Simulation summary

We ran PBEsol on HSE06 geometries on the Mg-vacancy pair (Mg_Hf–V_O) in hafnium oxide (HfO2) (space group Pca2_1, no. 29) (charge +1, spin 1/2, on the O site with 3 Hf at a mean 2.10 Å, about C1 symmetry, nucleus: O with 4 Hf at 2.14 to 2.21 Å, 2.69 Å from the atom with the most spin) (remark: this charge is never the stable one; the electron may be partly the host's own) and found that its isotropic hyperfine parameter a for ¹⁷O is -0.88 MHz, its ¹⁷O anisotropic HFCC A_aniso (A∥ = A_iso + 2A_aniso) is -4.64 MHz, its ¹⁷O quadrupole coupling constant is -1.72 MHz and its integrated spin magnetization in the atom's Voronoi volume is 0.026 electrons.